Computed values

Calculations on single-layer MoS2 supported on In (101) with r2SCAN+rVV10 with HSE06 band edges (remark: this method failed a lab check: a barrier's change between two contacts, against spectra) yield an electron Schottky barrier of 0.26 eV and a hole Schottky barrier of 1.818 eV.

Calculations on the Ta2B/Si (100) metal-semiconductor junction with r2SCAN with HSE06 band edges (remark: this method failed its lab check) yield an electron Schottky barrier of 0.33 eV and a hole Schottky barrier of 0.79 eV.

Calculations on the CaAu5/Ge (100) metal-semiconductor junction with r2SCAN with HSE06 band edges (remark: this method failed its lab check) yield an electron Schottky barrier of 0.40 eV and a hole Schottky barrier of 0.25 eV.

With r2SCAN+rVV10 with HSE06 band edges, we obtain for a Bi (0001) coating on rock salt-structured SrO (001) an electron Schottky barrier of 3.02 eV.

Calculations on R-3m Bi(0001) on P6322 BaAl2O4(0001) with r2SCAN+rVV10 with HSE06 band edges (remark: this method failed a lab check: a barrier's change between two metals on one substrate) yield an electron Schottky barrier of 2.63 eV and a hole Schottky barrier of 3.00 eV.

With r2SCAN+rVV10 with HSE06 band edges, we obtain for a tetragonal TiSb2 (110) contact to cubic Ba2MgWO6 (111) (remark: this method failed a lab check: a barrier's change between two metals on one substrate) an electron Schottky barrier of 1.34 eV and a hole Schottky barrier of 2.95 eV.

With r2SCAN+rVV10 with HSE06 band edges, we obtain for a cubic ZrIr3 (100) contact to orthorhombic CaZrO3 (010) (remark: this method failed a lab check: a barrier's change between two metals on one substrate) an electron Schottky barrier of 2.43 eV and a hole Schottky barrier of 3.20 eV.

Calculations on the V5Si3/Ge (100) metal-semiconductor junction with r2SCAN with HSE06 band edges yield an electron Schottky barrier of 0.57 eV and a hole Schottky barrier of 0.09 eV.